Computed values

| Compound | Space group | Functional | Calculated band gap [eV] |
|---|---|---|---|
| BiScTe3 | C2/m | r2SCAN+rVV10 | 0.96 |
| O4 Ta1 Tc1 | I41md | HSE06 | 1.99 |
| O2 Si1 Zn1 | P-6m2 | r2SCAN | 0.00 |
| Li1 S2 Sb1 | P-3m1 | HSE06 | 1.51 |